DFT results

At the the study of adsorption in HSE06+D4 (starting from r²SCAN's structures) level, the (010) face of monoclinic LaP2 (space group Cc, #9) (remark: at this coverage) shows a H* adsorption energy ΔE_ads (hybrid DFT, HSE06+D4) of -0.20 eV.

According to the study of adsorption in HSE06+D4 (starting from r²SCAN+rVV10's structures), the (100) face of tetragonal BaAg2GeS4 (space group I-42m, #121) (slab: large) has a H* adsorption energy ΔE_ads (hybrid DFT, HSE06+D4) of 1.13 eV.

At the the study of adsorption in HSE06+D4 (starting from r²SCAN's structures) level, the (10-10) face of κ-Zr9Re4B (remark: on one of two sides that nearly tie) shows a H* adsorption energy ΔE_ads (hybrid DFT, HSE06+D4) of -1.46 eV.

At the the study of adsorption in HSE06+D4 (starting from r²SCAN's structures) level, the (010) surface of ScNiB3 (space group Cmcm) shows a H* adsorption energy ΔE_ads (hybrid DFT, HSE06+D4) of -0.99 eV, an adsorption energy E_ads of CO calculated using HSE06 with the D4 dispersion correction of -1.86 eV and a ΔΔE_ads(H − CO) with the D4-corrected HSE06 hybrid functional of 0.87 eV.

According to the study of adsorption in HSE06+D4 (starting from r²SCAN's structures), the (10-11) surface of TaN (space group P-62m) has a H* adsorption energy ΔE_ads (hybrid DFT, HSE06+D4) of -1.12 eV.

At the the study of adsorption in HSE06+D4 (starting from r²SCAN's structures) level, the (001) surface of Ta5Ga2Sn (space group Fmmm) shows a H* adsorption energy ΔE_ads (hybrid DFT, HSE06+D4) of -1.24 eV, an adsorption energy E_ads of OH calculated using HSE06 with the D4 dispersion correction of -2.09 eV and a ΔΔE_ads(H − OH) with the D4-corrected HSE06 hybrid functional of 0.86 eV.

At the the study of adsorption in HSE06+D4 (starting from r²SCAN+rVV10's structures) level, the (001) surface of ThNCl (space group P4/nmm) shows a H* adsorption energy ΔE_ads (hybrid DFT, HSE06+D4) of 2.15 eV.

According to the study of adsorption in HSE06+D4 (starting from r²SCAN's structures), the (10-1) face of monoclinic Ta5Mo11 (space group Pm, #6) (remark: on one of two sides that nearly tie) has a H* adsorption energy ΔE_ads (hybrid DFT, HSE06+D4) of -1.13 eV.

At the the study of adsorption in HSE06+D4 (starting from r²SCAN's structures) level, the (110) face of thortveitite-type Cd2V2O7 shows a H* adsorption energy ΔE_ads (hybrid DFT, HSE06+D4) of -0.355 eV.

At the the study of adsorption in HSE06+D4 (starting from r²SCAN's structures) level, the (11-20) surface of MgTi2Ir3 (space group P-3m1) shows a H* adsorption energy ΔE_ads (hybrid DFT, HSE06+D4) of -1.247 eV.

At the the study of adsorption in HSE06+D4 (starting from r²SCAN's structures) level, the (001) face of triclinic Pd13S2 (space group P-1, #2) shows a H* adsorption energy ΔE_ads (hybrid DFT, HSE06+D4) of -0.80 eV, a S* adsorption energy ΔE_ads (hybrid DFT, HSE06+D4) of -1.73 eV and an E_ads(H) − E_ads(S) (HSE06+D4) of 0.93 eV.

At the the study of adsorption in HSE06+D4 (starting from r²SCAN's structures) level, the (01-12) surface of MgCN2 (space group R-3m) shows a H* adsorption energy ΔE_ads (hybrid DFT, HSE06+D4) of 1.63 eV.

At the the study of adsorption in HSE06+D4 (starting from r²SCAN's structures) level, the (111) face of cubic Li2NiGa (space group F-43m, #216) shows a H* adsorption energy ΔE_ads (hybrid DFT, HSE06+D4) of -0.66 eV, a S* adsorption energy ΔE_ads (hybrid DFT, HSE06+D4) of -2.27 eV and an E_ads(H) − E_ads(S) (HSE06+D4) of 1.61 eV.

According to the study of adsorption in HSE06+D4 (starting from r²SCAN's structures), the (110) surface of Sc3Ni6Ge2 (space group Im-3m) has a H* adsorption energy ΔE_ads (hybrid DFT, HSE06+D4) of -1.53 eV.

According to the study of adsorption in HSE06+D4 (starting from r²SCAN's structures), the (100) face of cubic MgTi3N (space group Pm-3m, #221) has a H* adsorption energy ΔE_ads (hybrid DFT, HSE06+D4) of -1.06 eV.

According to the study of adsorption in HSE06+D4 (starting from r²SCAN's structures), the (111) face of triclinic Cu2C3Se3 (space group P-1, #2) has a H* adsorption energy ΔE_ads (hybrid DFT, HSE06+D4) of 0.407 eV.

At the the study of adsorption in HSE06+D4 (starting from r²SCAN's structures) level, the (131) surface of HfTi5N6 (space group C2/m) shows a H* adsorption energy ΔE_ads (hybrid DFT, HSE06+D4) of -0.38 eV, a Cl* adsorption energy ΔE_ads (hybrid DFT, HSE06+D4) of -2.50 eV and an E_ads(H) − E_ads(Cl) (HSE06+D4) of 2.12 eV.

According to the study of adsorption in HSE06+D4 (starting from r²SCAN's structures), the (110) face of tetragonal Ta3Ge (space group P42/n, #86) has a H* adsorption energy ΔE_ads (hybrid DFT, HSE06+D4) of -1.09 eV, a N* adsorption energy ΔE_ads (hybrid DFT, HSE06+D4) of -1.98 eV and an E_ads(H) − E_ads(N) (HSE06+D4) of 0.90 eV.

According to the study of adsorption in HSE06+D4 (starting from r²SCAN's structures), the (111) surface of CaPt3 (space group Pm-3m) has a H* adsorption energy ΔE_ads (hybrid DFT, HSE06+D4) of -1.047 eV, an adsorption energy E_ads of CO calculated using HSE06 with the D4 dispersion correction of -2.61 eV and a ΔΔE_ads(H − CO) with the D4-corrected HSE06 hybrid functional of 1.57 eV.

According to the study of adsorption in HSE06+D4 (starting from r²SCAN's structures), the (11-23) face of rhombohedral Zr3N (space group R-3c, #167) has a H* adsorption energy ΔE_ads (hybrid DFT, HSE06+D4) of -1.68 eV.

According to the study of adsorption in HSE06+D4 (starting from r²SCAN's structures), the (001) face of monoclinic CuNbO3 (space group C2/m, #12) (slab: large) has a H* adsorption energy ΔE_ads (hybrid DFT, HSE06+D4) of -0.08 eV.

According to the study of adsorption in HSE06+D4 (starting from r²SCAN's structures), the (10-10) face of trigonal NiAuIn2 (space group P-3m1, #164) has a H* adsorption energy ΔE_ads (hybrid DFT, HSE06+D4) of -0.30 eV, an adsorption energy E_ads of CO calculated using HSE06 with the D4 dispersion correction of -1.22 eV and a ΔΔE_ads(H − CO) with the D4-corrected HSE06 hybrid functional of 0.91 eV.

According to the study of adsorption in HSE06+D4 (starting from r²SCAN's structures), the (010) face of monoclinic CaAl2O4 (space group P21/m, #11) (remark: at this coverage) has a H* adsorption energy ΔE_ads (hybrid DFT, HSE06+D4) of 1.676 eV.

At the the study of adsorption in HSE06+D4 (starting from r²SCAN's structures) level, the (010) surface of La2NiTiO6 (space group P21/c) shows a H* adsorption energy ΔE_ads (hybrid DFT, HSE06+D4) of -0.28 eV.